First-principles data

According to PBEsol, a neutral Mn-on-Nb antisite (site 4 of 5) in Nb14WMn (space group P4/mmm) (32-atom cell, from the pure elements) has a defect formation enthalpy ΔHf of 0.03 eV.

According to PBEsol, Al at the Ga position (Al_Ga) in Ni2GaGeO6 (space group R3) (on 1 of 4 sublattice sites) has a DOS near EF (about ±0.4 eV) of 0.252 states/eV per atom, a spin polarization ratio near the Fermi energy of 76.68 %, a total spin magnetic moment of the cell of 12 μ_B and a largest on-site spin moment of 1.194 μ_B.

According to r2SCAN+D3(BJ), Re at the Ge position (Re_Ge) in GeS2 (space group P42/nmc) (on 1 of 8 sublattice sites) has a cell length a of 3.507 angstrom, a unit-cell edge length c of 10.87 angstrom, a mean distance between the dopant and its 4 nearest neighbours of 2.204 angstrom and a lattice volume change on a per-atom basis of 0.543 %.

According to PBEsol, a neutral vacant P site (Va_P) (site 6 of 6) in In2AlP3 (space group Pm) (24-atom supercell, referenced to the pure elements) has a defect formation enthalpy ΔHf of 3.02 eV.

According to SOGGA, an YCuS2(100) slab (space group Pnma) (19.9-Å-thick slab) has an E_vac − E_CBM of 3.71 eV.

According to LDA, a nanosheet of alpha-TiCl3 (thickness 1 layer) has a work function φ of 5.36 eV.

At the PBEsol level, MnPbTeO6 (space group P312) (remark: not the ground state) shows a Voigt–Reuss–Hill shear modulus of 49.06 GPa, a modulus of elasticity (Hill average) of 127.8 GPa, an elastic tensor component C11 of 231.3 GPa, an elastic tensor component C12 of 108.0 GPa, an elastic tensor component C13 of 63.42 GPa and an elastic tensor component C33 of 116.7 GPa.

At the PBEsol level, a CuNiO2(100) slab (space group C2/m) (4.8-Å-thick slab) shows a total magnetic moment per atom of 0.27 Bohr magnetons per atom.

According to HISS, ordered Sn0.4Ge0.6 (space group C2/m) has a DOS near EF (about ±0.4 eV) of 0.035 states/eV per atom.

At the r2SCAN+D3(BJ)-ATM level, the (001) surface of CuPdBiSe3 (space group P212121) (6.7 Å film) shows an ionisation energy of 5.30 eV.

At the r²SCAN level, a La2Cu2O5(010) slab (space group Pbam) (5.2-Å-thick slab) shows a surface energy γ of 0.72 J/m^2.

At the SevenNet-0 (machine-learned potential) level, OsTlO3 (space group R-3) (remark: doubtful: it relaxed to a cell whose proportions differ from the given one's by over 8%) shows an E_f of -0.93 eV per atom.

According to r²SCAN, a Sc2CSe(11-20) slab (space group R3m) (5.6-Å-thick slab) has an E_vac − E_CBM of 2.63 eV.

At the r²SCAN level, Ba3Mg3In2Ga (space group P-62m) shows a V/N of 32.7 Å³/atom.

At the r²SCAN level, Li2Mg3CdSc2Te8 (space group C2) (remark: doubtful: it includes the strain energy of another functional's geometry) shows an E_f of -1.07 eV per atom.

At the PBEsol level, a TiCu2(10-10) slab (space group P63/mmc) (4.2-Å-thick slab) shows a total magnetic moment per atom of 0.27 Bohr magnetons per atom.

According to PBEsol, an Au8Al(101) slab (space group I4/mmm) (3.6-Å-thick slab) (remark: doubtful) has a DOS near EF (about ±0.2 eV) of 0.458 states/eV per atom.

At the r²SCAN level, a Sr2Ag2In(100) slab (space group C2/c) (20.5-Å-thick slab) shows a mean distance to the closest neighbouring atom of 3.008 angstrom, a vertical distance between the film's topmost and bottommost nuclei of 18.72 angstrom and a minimum nearest-neighbour distance of 2.825 angstrom.

According to HSE06, K at the Cs position (K_Cs) in Cs2TaBr2I4 (space group C2/m) (on 1 of 8 sublattice sites) has a DOS near EF (about ±0.4 eV) of 0.337 states/eV per atom.

According to PBEsol, Cu3Au-type TiPt3 has a DOS near EF (about ±0.4 eV) of 0.735 states/eV per atom.

At the r²SCAN level, KAuTe2 (space group P4/mbm) (remark: doubtful) shows a harmonic mean of the directional hole effective masses of 1.166 m₀.

At the PBEsol level, NaPoSe2 (space group I41/amd) shows an incompressibility of 42 GPa.

At the LDA level, a Zr2Ir(101) slab (space group I4/mcm) (10.6-Å-thick slab) shows a DOS near EF (about ±0.2 eV) of 1.111 states/eV per atom.

According to PET-OMAD-S (machine-learned potential), V substituting for Mo (site 3 of 5) in W3Mo5 (space group Pmm2) (1 in 20) has a substitutional energy of -0.39 eV.

According to r²SCAN, Cl at the F position (Cl_F) (7-fold site) in SrAg6F8 (space group R-3) (on 1 of 24 sublattice sites) has a cell length a of 9.461 angstrom, a unit-cell edge length c of 9.282 angstrom, a mean distance between the dopant and its 7 nearest neighbours of 2.796 angstrom and a lattice volume change on a per-atom basis of 2.329 %.

At the PBEsol+D3(BJ) level, Ag at the Mg position (Ag_Mg) in MgCd2HgS4 (space group I-42m) (on 1 of 4 sublattice sites) (remark: doubtful) shows a total spin magnetic moment of the cell of 0.060 μ_B and a largest on-site spin moment of 0.012 μ_B.

At the r²SCAN level, Te substituting for S in Nb5S4 (space group I4/m) (1 in 12) shows a substitutional energy of 1.67 eV.

According to PBEsol, a Ru3CoNiAl5(110) slab (space group P4mm) (6.3-Å-thick slab) has a DOS near EF (about ±0.2 eV) of 0.902 states/eV per atom.

At the PBEsol level, a neutral vacant Bi site (Va_Bi) in RaMn2Bi2 (space group I4/mmm) (cell size N_atoms = 25) shows an average outward relaxation of the first-neighbor shell around the defect of -0.440 angstrom and a maximum atomic displacement in the host lattice of 0.450 angstrom.

At the PET-OMat-S (machine-learned potential) level, BeCdSe2 (space group Pna21) (remark: without LO-TO splitting) shows a highest-frequency Γ mode without LO–TO splitting of 488 cm^-1.

According to PBEsol, MnFe2Ni2 (space group R-3m) has a DOS near EF (about ±0.2 eV) of 1.324 states/eV per atom, a spin polarization ratio near the Fermi energy of 10.14 %, a Voigt–Reuss–Hill shear modulus of 63.38 GPa, a modulus of elasticity (Hill average) of 171.7 GPa, an elastic tensor component C11 of 343.9 GPa and an elastic tensor component C12 of 123.6 GPa.

At the r²SCAN level, Sb at the Au position (Sb_Au) in A15 V3Au (with 25% antimony) shows a DOS near EF (about ±0.4 eV) of 1.139 states/eV per atom.